First-principles data

SevenNet-l3i5 (machine-learned potential) predicts that a neutral Pd-on-Fe antisite in L10 FePd (P4/mmm) (under +1.2% of biaxial strain in the (001) plane, 32-atom cell, Fe-rich) has a defect formation energy of 0.5 eV.
DFT (PBEsol) gives a neutral native P interstitial (P_i) in In3P2Sb (P3m1) (+2% biaxial strain in the (0001) plane (cubic {111}), 24-atom supercell, referenced to the pure elements) (remark: doubtful) a defect formation energy of 1.8 eV.
PBE+D4 gives a neutral Si monovacancy (V_Si) in orthorhombic SiSe2 (Si-rich environment, 36 atoms per supercell) (remark: doubtful: it includes the strain energy of another functional's geometry) a defect formation energy of 3.5 eV.
DFT (PBEsol) gives a neutral Al-on-P antisite (Al_P) in AlGaNP (R3m) (pure-element reservoirs, 28-atom supercell) a defect formation energy of 1.6 eV.
SevenNet-0 (machine-learned potential) gives a neutral Mg monovacancy (V_Mg) in MgZn2S2Se (P3m1) (pure-element reservoirs, 24-atom supercell) a defect formation energy of 4.5 eV.
DFT (PBEsol) predicts that a neutral Te-on-Se antisite (Te_Se) in Ge3SSeTe (P3m1) (pure-element reservoirs, 24-atom supercell) has a defect formation energy of 0.4 eV.
DFT-LDA gives a neutral B monovacancy (V_B) in BN (Fmm2) (N-rich environment, 24 atoms per supercell) (remark: doubtful: it includes the strain energy of another functional's geometry) a defect formation energy of 7.2 eV.
DFT (PBEsol) gives a neutral P vacancy (site 2 of 2) in In3P2As (P3m1) (24-atom cell, from the pure elements) (remark: doubtful) a defect formation energy of 2.3 eV.
PET-OMAD-S (machine-learned potential) gives a neutral S vacancy in wurtzite ZnS (P63mc) (36-atom cell, S-rich) a defect formation energy of 3.7 eV.
DFT (PBE) gives a neutral H interstitial in CaNiZnP2 (I-4m2) (25-atom cell, from the pure elements) (remark: doubtful: it includes the strain energy of another functional's geometry) a defect formation energy of 0.9 eV.
MACE-MPA-0 (machine-learned potential) gives a neutral Si-on-Ni antisite (Si_Ni) in CoNiSi4 (P4/mmm) (pure-element reservoirs, 24-atom supercell) a defect formation energy of 2.9 eV.
DFT (PBEsol) gives a neutral F monovacancy (V_F) in rutile-type CoF2 (24-atom supercell at -1.6% equibiaxial strain parallel to (001), F-rich growth conditions) a defect formation energy of 4.4 eV.
DFT (PBE) gives a neutral Cu vacancy (site 1 of 3) in SnCuO2 (Pm) (24-atom cell, from the pure elements) a defect formation energy of 0.9 eV.
DFT (PBE) gives a neutral Cu interstitial in Al3P2As (P3m1) (24-atom cell, from the pure elements) a defect formation energy of 1.8 eV.
DFT (PBE) gives a neutral Sb monovacancy (V_Sb) in Ga4Sb3P (P-43m) (pure-element reservoirs, 32-atom supercell) a defect formation energy of 2.4 eV.
SevenNet-0 (machine-learned potential) predicts that a neutral Bi monovacancy (V_Bi) (site 1 of 2) in monoclinic BaBiO3 (C2/m) (pure-element reservoirs, 30-atom supercell) has a defect formation energy of 4.0 eV.
revPBE predicts that a neutral vanadium monovacancy (v_V) in TiVC2 (R-3m) (pure-element reservoirs, 28-atom supercell) (remark: doubtful: it includes the strain energy of another functional's geometry) has a defect formation energy of 6.2 eV.
vdW-DF2 predicts that a neutral O monovacancy (V_O) (next to 2 Ru and 1 W) in WRuO4 (P-421m) (pure-element reservoirs, 24-atom supercell) (remark: doubtful: it includes the strain energy of another functional's geometry) has a defect formation energy of 3.3 eV.
DFT (PBEsol) predicts that a neutral Pt-on-Nb antisite (Pt_Nb) in Cr3Si-type Nb3Pt (Nb-rich environment, 32 atoms per supercell) has a defect formation energy of 1.1 eV.
DFT (PBEsol) predicts that a neutral Ti vacancy (site 1 of 2) in HfTi4N5 (R-3m) (40-atom cell, from the pure elements) has a defect formation energy of 4.0 eV.
DFT (PBEsol) gives a neutral native P interstitial (P_i) in Al3InPAs3 (Pm) (pure-element reservoirs, 32-atom supercell) a defect formation energy of 2.2 eV.
r²SCAN+rVV10 gives a neutral Ru-on-W antisite (Ru_W) (site 2 of 2) in W2RuIrO8 (Cmm2) (pure-element reservoirs, 24-atom supercell) (remark: doubtful: it includes the strain energy of another functional's geometry) a defect formation energy of 2.3 eV.
RPBE predicts that a neutral Na monovacancy (V_Na) in Na2LiN3O6 (Cm) (pure-element reservoirs, 24-atom supercell) (remark: doubtful: it includes the strain energy of another functional's geometry) has a defect formation energy of 3.8 eV.
PBE+D3(BJ) predicts that a neutral S vacancy in TaPtS2Se2 (P-3m1) (24-atom cell, from the pure elements) has a defect formation energy of 2.0 eV.
RPBE gives a neutral native Sn interstitial (Sn_i) in Ge3Sn (P3m1) (Ge-rich environment, 32 atoms per supercell) (remark: doubtful: it includes the strain energy of another functional's geometry) a defect formation energy of 1.0 eV.
DFT (PBEsol) predicts that a neutral Ti monovacancy (V_Ti) in TiMo (Cmmm) (Ti-rich environment, 32 atoms per supercell) has a defect formation energy of 2.8 eV.
DFT (PBE) predicts that a neutral Ti-on-Hf antisite (Ti_Hf) in Ti3HfCN3 (R3m) (pure-element reservoirs, 32-atom supercell) has a defect formation energy of 0.0 eV.
PBE+D3(BJ) predicts that a neutral Nb monovacancy (V_Nb) (next to 6 Br) in NbPBr (P-6m2) ((0001) biaxial strain ε = -0.75%, 24-atom cell, relative to the pure elements) has a defect formation energy of 0.7 eV.
rev-vdW-DF2 gives a neutral Bi-on-Sn antisite (Bi_Sn) in SnBiSbTe4 (R3m) (pure-element reservoirs, 28-atom supercell) a defect formation energy of 0.7 eV.
DFT-LDA predicts that a neutral S monovacancy (V_S) in CuZnS2 (P-4m2) (pure-element reservoirs, 32-atom supercell) (remark: doubtful: it includes the strain energy of another functional's geometry) has a defect formation energy of 1.6 eV.
DFT (PBE) predicts that a neutral S monovacancy (V_S) (next to 3 Ta) in TaWS2Se2 (P3m1) (pure-element reservoirs, 24-atom supercell) (remark: doubtful: it includes the strain energy of another functional's geometry) has a defect formation energy of 2.9 eV.
PET-OMat-S (machine-learned potential) gives a neutral Cu monovacancy (V_Cu) in Li2CuS2 (Pmm2) (pure-element reservoirs, 30-atom supercell) a defect formation energy of 1.7 eV.